Simulation summary

RPBE//rev-vdW-DF2 predicts that cyclo[C(CHCH3)CHCHCHCHCH](ads) on Mo(111) (remark: the same calculation in rev-vdW-DF2 missed its lab check) has a formation energy (against CH4(g) and H2(g)) of 8.36 eV.

RPBE//rev-vdW-DF2 gives Ru(0001) with adsorbed CH3C(C)(CH3)NH2 (remark: the same calculation in rev-vdW-DF2 missed its lab check) a formation energy (against CH4(g), NH3(g) and H2(g)) of 3.74 eV.

r2SCAN meta-GGA gives O interstitial close to the Si(001)/Si4O5N2 interface (5.0 Å into the amorphous Si4O5N2 from interface 2, bonded to 1 N + 1 Si at charge 0, bonded to 2 Si at charge -2, Fermi level at the VBM of Si, against O2 molecules) (remark: one site in one model; its depth differs with its charge; not checked against measurements) a formation energy (charge -2) of 0.28 eV.

r2SCAN meta-GGA predicts that O_i defect in amorphous In-Ga-Zn oxide, cation ratio In:Ga:Zn = 2:1:1 (at a site where it rests at charge 0 as a peroxide ion, with O bonded to In at 2.19 Å, In at 2.19 Å, and O bonded to Zn at 1.94 Å, Zn at 2.04 Å, Fermi level at the conduction band minimum, against ½O2) (remark: a learned potential made the glass; not checked against measurements, and a related check on crystals missed; a single hole may be bound too weakly; one site in one model) has a formation energy (charge -1) of -0.05 eV.

r2SCAN+rVV10//rev-vdW-DF2 gives adsorbed SiH3SiH2 on Ni/Si-terminated NiSi(111) (remark: the same calculation in rev-vdW-DF2 missed its lab check) a formation energy (against SiH4(g) and H2(g)) of -1.07 eV.

HSE06 hybrid DFT gives N_O in amorphous In-Ga-Zn-O (In:Ga:Zn = 2:1:2) (mean over sites, Fermi level at the conduction band minimum, against ½N2 and ½O2) (remark: a learned potential made the glass; not checked against measurements, and a related check on crystals missed) a formation energy (charge +1) of 5.29 eV and a formation energy (charge -1) of 3.96 eV.

HISS gives F on O's site in amorphous In-Zn oxide (In:Zn = 1:1) (at an O site originally bonded to Zn at 1.97 Å, In at 2.17 Å, In at 2.17 Å, In at 2.22 Å, Fermi level at the conduction band minimum, against ½F2 and ½O2) (remark: a learned potential made the glass; not checked against measurements; one site in one model) a formation energy (charge +1) of -1.15 eV.

RPBE//rev-vdW-DF2 predicts that CH3CHCHC on Si-terminated C54-TiSi2(111) (remark: the same calculation in rev-vdW-DF2 missed its lab check) has a formation energy (against CH4(g) and H2(g)) of 5.22 eV.

r2SCAN+rVV10//rev-vdW-DF2 predicts that SiCl(ads) on CoSi2(111) with Si termination (remark: the same calculation in rev-vdW-DF2 missed its lab check) has a formation energy (against SiH4(g), HCl(g) and H2(g)) of -1.78 eV.

RPBE//rev-vdW-DF2 predicts that Rh(111) with adsorbed Rh(C2H4)(PF3)2 (remark: the same calculation in rev-vdW-DF2 missed its lab check) has a formation energy (against Rh(s), CH4(g), HF(g), PH3(g) and H2(g)) of -0.82 eV.

r2SCAN+rVV10//rev-vdW-DF2 gives CH3C adspecies on the Si termination of tetragonal MoSi2(112) (remark: the same calculation in rev-vdW-DF2 missed its lab check) a formation energy (against CH4(g) and H2(g)) of 1.54 eV.

rev-vdW-DF2 predicts that CHC adsorbed on Ir(211) with an O precoverage of 5.5 nm⁻² (supercell area of 1.09 nm²) (remark: this method missed its lab check on clean surfaces) has a formation energy (against CH4(g) and H2(g)) of 1.92 eV and a change in adsorption energy from the clean surface (positive if weaker) of 0.43 eV.

optB88-vdW//rev-vdW-DF2 gives SiH2I(ads) on Mo3Si(110) with Si termination (remark: the same calculation in rev-vdW-DF2 missed its lab check; some starts fell apart, so it may be short-lived) a formation energy (against SiH4(g), HI(g) and H2(g)) of -2.01 eV.

RPBE//rev-vdW-DF2 predicts that Cu(111) with adsorbed CF3C(O)2CHC(O)CF2O (remark: the same calculation in rev-vdW-DF2 missed its lab check) has a formation energy (against H2O(g), CH4(g), HF(g) and H2(g)) of 14.19 eV.

HSE06 hybrid DFT predicts that a Ga vacancy near the interface of Al2O3 on GaN(0001) (4.2 Å into the GaN from interface 2, the N face, (000-1), of GaN against Al2O3, at a site bonded to 4 N, Fermi level at the VBM of GaN, against α-Ga) (remark: one site in one model; a hybrid's energy for a metal is a doubtful reference; not checked against measurements) has a formation energy (charge 0) of 7.84 eV, a formation energy (charge -1) of 9.27 eV, a formation energy (charge -2) of 11.07 eV and a formation energy (charge -3) of 13.27 eV.

DD-PBE0 gives substitutional F at the O site in amorphous InGaZnO4 (O site with d(O–Ga) = 1.90 Å, d(O–Zn) = 2.13 Å and d(O–In) = 2.18, 2.25 Å in the defect-free cell, ε_F at CBM, μ = ½E(F2) and ½E(O2)) (remark: a learned potential made the glass; not checked against measurements; one site in one model) a formation energy (charge +1) of -0.33 eV and a formation energy (charge -1) of 0.02 eV.